{"formula": "4H-silicon carbide", "sg": "P63mc", "case": "pair made of an interstitial F atom and Be on the Si site (F_i–Be_Si), most stable configuration of each charge state", "xc": "DFT (r2SCAN)", "remark": "not checked against measurements", "relaxation volume (charge -1, Fermi level at the valence band top) [Å³]": 8.2, "relaxation volume (charge -1, Fermi level at the conduction band bottom) [Å³]": 7.8, "slope of the formation energy with tensile biaxial strain in the (001) plane (charge -1, Fermi level at the valence band top) [meV/%]": 9, "slope of the formation energy with tensile strain under uniaxial stress along [100] (charge -1, Fermi level at the valence band top, minimum over orientations) [meV/%]": -5, "slope of the formation energy with tensile strain under uniaxial stress along [100] (charge -1, Fermi level at the valence band top, maximum over orientations) [meV/%]": 19}